compound; system; method; remark; work function of the unfunctionalized surface [eV]
clean copper (111) surface; ordered monolayer of the phosphonic acid C4H11O3P (R-PO(OH)2 → RPO3* + H2, R = butyl), 5.21 molecules per nm², 2 per cell; rev-vdW-DF2; not checked against measurements; 5.07
clean molybdenum (110) surface; ordered monolayer of the carboxylic acid C12H24O2 (R-COOH → RCOO* + ½ H2, R = undecyl), 4.77 molecules per nm², 1 per cell; r2SCAN+rVV10 on rev-vdW-DF2 geometries; not checked against measurements; 4.76